First-principles data

Formula; Symmetry; Theory; Lightness (L*); CIELAB a* (+ red, − green); CIELAB b*; Chroma (C*_ab)
Ga3CuMg3Ge2; P-62m; r²SCAN; 83; 5; -1; 5